DFT results

With DFT (r2SCAN), we obtain for interstitial F atom in a symmetric Ru(0001)/amorphous Al$_2$O$_3$/Ru(0001) structure (z = 8.2 Å from the electrode's outer plane, interface 1, within a-Al$_2$O$_3$, 10.5×10¹³ cm⁻²) (remark: one site in one model; includes a wider rearrangement of the stack; a lone defect's would differ; only one void was searched; not checked against measurements) a formation energy with E$_F$ at the electrode Fermi level, relative to F$_2$ molecules of -4.62 eV.
Calculations on interstitial oxygen in a stack of amorphous Al$_2$O$_3$ sandwiched between TiN(001) electrodes with 5.2 more O atoms per nm² (z = 3.6 Å from the electrode's outer plane, interface 1, within a-Al$_2$O$_3$, 8.6×10¹³ cm⁻²) with LAK (remark: one site in one model; includes another atom's leaving its site; includes a wider rearrangement of the stack; only one void was searched; not checked against measurements) yield a formation energy with E$_F$ at the electrode Fermi level, relative to O$_2$ molecules of -2.30 eV.